Q: What does HSE give for Sn₂TeBr₂ in R3̄m, No. 166?
A: The theoretical smallest direct gap is 1.60 eV.

Task: estimate the r²SCAN+rVV10 result for ScHfAsTe₂ in R3m, No. 160.
Answer: net magnetic moment μ 0.0 μB per atom

Task: estimate the r²SCAN+rVV10 result for SrY₃As₃ in P4/mmm, No. 123.
Answer: mean atomic volume 29 Å3/atom

Q: What does r²SCAN give for Lu₃Ru₃SiAs₂ in P6̄2m, No. 189?
A: The lowest intraband plasma frequency over all polarization directions is 0.89 eV, the ω_p (maximum over directions) is 6.29 eV, the RMS Fermi velocity v_F,rms is 6.51 10⁵ m/s, the resistivity–MFP product is 24.0 10⁻¹⁶ Ω m², the resistivity–mean free path product along the most favorable axis is 8.5 10⁻¹⁶ Ω m² and the resistivity–mean free path product along the least favorable axis is 253.4 10⁻¹⁶ Ω m².

Task: estimate the r²SCAN+rVV10 result for ordered Ga₀.₆Al₀.₄Sb₀.₂As₀.₈ in Cm, No. 8.
Answer: net magnetic moment μ 0.0 μB per atom

Q: What does r²SCAN give for Rb₂LiAlF₆ in P4/mmm, No. 123?
A: The mean atomic volume is 14 Å3/atom.

Task: estimate the Boltzmann equation in PET-MAD (on a structure that the potential relaxed and DFT didn't) result for tetragonal LaVO₄ (temperature: 600).
Answer: Λ_50 at 600 K (phonon BTE, MLIP) 10.2 nm

Q: What does r²SCAN give for cubic Laves phase HfW₂?
A: The D_calc is 16.61 g/cm^3, the E_compound − E_competing phases is -166 meV per atom, the cohesive energy is 7.60 eV atom⁻¹ and the total density of states (TDOS) at E_F is 0.36 per eV per atom.
When it is measured, the density is 16.8 g/cm³ (approximate).